Computed values

HfCaN2 (space group P4/nmm); MGGAC; lowest photon energy hν with α ≥ 10 μm⁻¹: 3.620 eV; spectral reflectance at 589 nm: 18.86 %; real refractive index (589 nm): 2.535; 589 nm extinction coefficient: 0.000; real refractive index (193 nm): 2.103; 193 nm extinction coefficient: 1.340
Ta2Ru2SiGe (space group Pm); MACE-MPA-0 (machine-learned potential); mean atomic volume: 15.4 Å³ per atom
Ru3WHf2Si3 (space group Amm2); r2SCAN; mean atomic volume: 14.9 Å³ per atom
Cu3ZrS4 (space group P-43m), on the lattice of ZrAg3S4; LDA; density of states N(E) averaged over approximately EF ± 0.2 eV: 1.086 states/eV per atom
SnTe (space group Pm-3m); HSE06; density of states N(E) averaged over approximately EF ± 0.2 eV: 0.545 states/eV per atom; average vF: 8.520 10⁵ m/s
C6H18Cr2N12 (space group R-3), +0.8% uniaxial strain along [1-100]; r²SCAN+rVV10; cell length c: 10.75 Å; ρ: 1.577 g/cm^3; ⟨dNN⟩: 1.121 Å; shortest C–X distance (X in the first shell): 1.163 Å; maximum first-shell bond length around carbon: 1.164 Å; avg. transverse strain εT: -0.242 %
InCdNaCl6 (space group P312); PBEsol; static relative permittivity: 7.9
Ti7P3 (space group P63mc); PET-OMat-S (machine-learned potential); C44: 70.78 GPa; VRH Poisson's ratio: 0.281; polycrystalline longitudinal sound velocity: 7.093 km/s; shear sound speed (polycrystalline): 3.915 km/s; θD^el: 523.5 K
RuWPtAl (space group F-43m); WC; density of states N(E) averaged over approximately EF ± 0.2 eV: 1.139 states/eV per atom; average vF: 2.139 10⁵ m/s
Ti2MnFeIr2Al2 (space group P-4m2); SCAN+rVV10; density of states N(E) averaged over approximately EF ± 0.2 eV: 0.460 states/eV per atom; spin polarisation near the Fermi level: -91.92 %; max. atomic spin moment ms: 1.156 μB
Ni2CoFe (space group I4/mmm), -1.2% biaxial strain in the (001) plane; r2SCAN; cell length a: 3.439 Å; cell length c: 7.247 Å; ρ: 8.994 g/cm^3; ⟨dNN⟩: 2.432 Å; shortest Ni–X distance (X in the first shell): 2.432 Å; maximum first-shell bond length around nickel: 2.498 Å
P3-type VNaS2, +1% uniaxial strain along [11-20]; r2SCAN (remark: not the ground state; doubtful: the cells may be in different spin or electronic states, so their differences needn't come from the stated change); density of states N(E) averaged over approximately EF ± 0.2 eV: 0.611 states/eV per atom; average vF: 1.040 10⁵ m/s; max. atomic spin moment ms: 1.880 μB
NiSiP2 (space group P-4m2), +0.5% biaxial strain in the (001) plane; MACE-MPA-0 (machine-learned potential); mean atomic volume: 16.9 Å³ per atom
Co2AlGe (space group Fm-3m); r²SCAN+SOC; net spin moment: 0.33 μB/atom
BaAu2SnSeO3 (space group P1); SevenNet-0 (machine-learned potential); mean atomic volume: 22.2 Å³ per atom
HfAg3H7 (space group Fmm2); PBEsol; ρ: 8.817 g/cm^3; ⟨dNN⟩: 1.915 Å; cell length a: 6.000 Å; b-axis lattice constant: 6.333 Å; cell length c: 10.09 Å; mean radius of the first coordination shell around the hydrogen site: 1.925 Å
Co5Rh (space group C2/m); PBEsol; mean atomic volume: 11.0 Å³ per atom
C5H4Br2OS2 (space group C2/c), at 2 GPa; DSH; calculated minimum direct band gap: 4.215 eV
YCaB2S6 (space group R-3); OFR2; ΔEf: -1.12 eV per atom
NiHf4P (space group P4/mcc); SevenNet-0 (machine-learned potential); ΔEf: -0.65 eV per atom
AgGaSe2 (silver gallium selenide) (space group P42/m); HSE06; calculated band gap Eg: 3.47 eV [observed: AgGaSe2 (chalcopyrite, I-42d): band gap 1.8 eV (298 K)]
Sn2Ag2Ca3As4 (space group P-3m1); r²SCAN+rVV10; ΔEf: -0.70 eV per atom
BiRbSTe (space group R3m); PBEsol (remark: without LO-TO splitting); highest optical phonon frequency at Γ: 205 cm⁻¹
C10H14O4Pt (space group P-1), +1% biaxial strain in the (001) plane; rVV10 (remark: doubtful); hole effective mass mh* harmonically averaged over directions: 2.613 m_e